With transition-state theory on r2SCAN+rVV10, we obtain for a single Mg_ad on Si(111) with all top-layer Si atoms singly Cl-terminated (remark: this method missed its lab check on barriers; the adatom is metastable, as it's lower once it enters or rearranges the surface) a hopping rate per path in the easiest direction at 25 °C of 2.2e+07 s⁻¹, a hopping rate per path in the easiest direction at 100 °C of 2.7e+08 s⁻¹, a hopping rate per path in the easiest direction at 250 °C of 4.7e+09 s⁻¹ and a hopping rate per path in the easiest direction at 400 °C of 2.3e+10 s⁻¹. With transition-state theory with Eckart tunneling on ωB97M-V//ωB97X-D3(BJ), we obtain for the gas-phase abstraction Co(EtCp)2 + CH3 → Co(cyclo[C(CHCH3)CHCHCHCH])(EtCp) + CH4 (remark: not checked against measurements) a log10(k∞/cm³ molecule⁻¹ s⁻¹) at 100 °C of -16.9, a log10(k∞/cm³ molecule⁻¹ s⁻¹) at 200 °C of -16.2, a log10(k∞/cm³ molecule⁻¹ s⁻¹) at 300 °C of -15.6 and a log10(k∞/cm³ molecule⁻¹ s⁻¹) at 400 °C of -15.2. Calculations on Mn substituting for Al at the coincidence interface of RuAl(110) with N-terminated TiN(111) (one solute atom per 1.64 nm², matched at 13:21 surface cells, rotated by 11.3°, TiN strained by 1.7% and -1.2%) with RPBE (remark: the same calculation in r2SCAN missed its lab check; an idealized interface, with no sites tried inside the TiN) yield an effect of solute on work of separation, per solute atom, Rice-Wang (positive = cohesion-enhancing, negative = embrittling), TiN-side fracture surface carrying the solute of 1.15 eV. Calculations on the GaCl2 + NiPr2 dissociation channel of the isolated GaCl2(NiPr2) molecule with PBE0-D3(BJ)//ωB97X-D3(BJ) (remark: not checked against measurements) yield a bond dissociation energy D_0 of 3.00 eV. Calculations on the Br_i defect in AuAl2 [No. 225] (most stable site, Br next to 4 Al and 1 Au, host Au displaced off the lattice sites, Br taken from HBr with release of H2) with r²SCAN (remark: not checked against measurements; the lowest interstitial has a host atom off its site, which may take a high barrier to reach; in the undisturbed crystal it would dissolve less, bind to vacancies much more strongly and perhaps move faster) yield a solution energy without ZPE correction of 3.50 eV and a ZPE-corrected solution energy of 3.50 eV. With HSE06, we obtain for the Zn_Ga–S_O complex in beta-Ga2O3 (charge 0, spin 1/2, on the Ga site with 4 O at a mean 1.84 Å and the O site with 3 Ga at a mean 1.91 Å, about Cs symmetry, nucleus: Zn with 3 O at 1.87 to 1.89 Å and 1 S at 2.31 Å, part of the defect, 2.31 Å from the atom with the most spin) (remark: this charge is never the stable one) a ⁶⁷Zn quadrupolar coupling constant CQ of 42.8 MHz, a η of 0.11, a net unpaired spin inside the atomic Voronoi polyhedron of 0.021 electrons, a s-orbital spin population in the atom's PAW sphere of -0.004 electrons, a PAW-sphere p spin population of the atom of 0.002 electrons and an integrated d spin density inside the atomic PAW sphere of 0.017 electrons. Calculations on an O atom (of a hydroxyl; neighbours Zn at 1.96 Å (which has 4 O), Ga at 2.12 Å (5 O), In at 2.52 Å (6 O); H at 0.961 Å; 0.96 Å from the defect) at interstitial H (charge -1; as a hydroxyl; nearest metals Ga at 2.4 Å, Zn at 2.4 Å, Ga at 2.5 Å, Ga at 2.5 Å and In at 2.8 Å) in amorphous 1:4:1 indium-gallium-zinc oxide with LAK ΔSCF on r2SCAN geometries (remark: a learned potential made the glass; metals trap two of the electrons, and in HSE06 such forms are almost never as stable as charge +1; without the cell's charged background, about 0.2 eV higher per unit of positive charge) yield an oxygen 1s core-level binding energy minus its mean value in the film without defects of 0.50 eV. Calculations on an O atom (neighbours Zn at 2.07 Å (which has 4 O), In at 2.11 Å (4 O), In at 2.12 Å (4 O), Zn at 2.23 Å (4 O); 2.32 Å from the defect) at an O vacancy (charge +2; the missing O was bonded to 3 In and 1 Zn; nearest metals In at 2.3 Å, In at 2.4 Å, In at 2.7 Å, Zn at 2.8 Å and Zn at 3.2 Å) in amorphous oxide of In and Zn in the atomic ratio 1:5 with r²SCAN (remark: not checked against measurements; a learned potential made the glass; without the cell's charged background, about 0.2 eV higher per unit of positive charge; with the core hole its sign may differ) yield an initial-state O 1s core-level binding energy shift relative to the O average in the defect-free film of 0.81 eV and an O 1s binding energy shift without final-state effects, relative to the same atom in the absence of the defect of 0.79 eV. With RPBE at r2SCAN's lattice, we obtain for the Y_Hf–N_O complex in ordered Hf0.5Zr0.5O2 [No. 7] (polar orthorhombic phase, Hf and Zr in alternate (001) planes, charge +3, at a 3-fold site of O, C1 symmetry, local vibrational mode: the highest of 2) (remark: its lab check passed, but had no case like this) a harm. freq. of 1089 cm^-1. Calculations on the Ca_Zn defect in ordered Mg0.25Zn0.75Se [No. 215] (an ordered alloy, in the growth that favours it most, with chemical potentials relative to the elements of -2.92 eV for Ca and 0 eV for Zn) with r2SCAN with HSE06 band edges (remark: not converged with the cell's size; not checked against measurements) yield a charge-state 0 formation energy (EF at the VB maximum) of 1.11 eV and an energy of defect formation with the Fermi level at the gap centre of 1.11 eV. With RPBE-D3//r2SCAN+rVV10, we obtain for SiHMe3 adsorbed on bare GaAs(110) (coverage 0.74 per nm², intact) (remark: the same calculation in r2SCAN+rVV10 missed its lab check) an adsorption energy (negative if bound) of -0.56 eV. Calculations on Gd-substituted Pbca HfO2 (antipolar orthorhombic), Gd/(all cations) = 6.25%, compensating O vacancy site fraction = 1.56% (clamped to the polar phase's (001) plane at -1% biaxial strain, in its own lowest orientation, one quasi-random Hf30Gd2O63 cell) with HSE06 on r2SCAN+rVV10 geometries (remark: not checked against measurements; 4f levels left out) yield a highest occupied level relative to that of the polar Pca2_1 film, aligned at the anions of -0.13 eV and a conduction-band-minimum shift from the polar Pca21 film's value, anion-aligned of 0.57 eV. With r2SCAN-D4//ωB97X-D3(BJ), we obtain for an intermediate in the gas-phase formation of WO2(CH3)Cl and In(CH3)2Cl from WO2Cl2 and In(CH3)3 via ligand exchange (singlet, whose only reacting bonds are the old W-Cl and the new W-C) (remark: not checked against measurements) an enthalpy change from the free reactants at 298 K of -33.8 kJ/mol. Calculations on the reaction H2* → 2 H* on Cl-precovered (6.9 nm⁻²), Ni/Si-terminated NiSi(111) (1.16 nm² cell) with harmonic transition-state theory on r2SCAN+rVV10//rev-vdW-DF2 (remark: the same calculation in rev-vdW-DF2 missed its lab check on clean surfaces' barriers; DFT didn't follow the whole path) yield a lg(k_fwd/s⁻¹) at 200 °C of 5.6, a lg(k_fwd/s⁻¹) at 300 °C of 6.4, a lg(k_fwd/s⁻¹) at 400 °C of 6.9 and a log₁₀ of the reaction probability per gas-surface collision at 300 °C, without blocking by the layer of -5.3. With DD-r2SCAN, we obtain for Mg on Ga's site next to a vacancy of P in zinc-blende GaP [F-43m] (in its lowest form at each charge) (remark: not checked against measurements) a lowest eigenvalue of the elastic dipole tensor in charge state 0 (positive for lattice expansion) of -5.2 eV, a middle principal value of the elastic dipole tensor Pij at q = 0 (positive = expands the crystal) of -4.7 eV and a largest principal value of the elastic dipole tensor in charge state 0 (positive for lattice expansion) of -1.1 eV. Calculations on the Li_Ga–Fe_Ga complex in wurtzite GaN [No. 186] (charge 0, spin 5/2, about C1 symmetry, nucleus: Ga with 4 N at 1.93 to 1.95 Å, 5.54 Å from the atom with the most spin) with DD-PBE0 on HSE06 geometries (remark: the ground state is unsure; may be spin-contaminated; the isotropic part lacks core polarization) yield a gallium-69 contact hyperfine constant of -18.7 MHz and an anisotropic part (A∥ − a_iso)/2 of the ⁶⁹Ga hyperfine interaction of 0.27 MHz.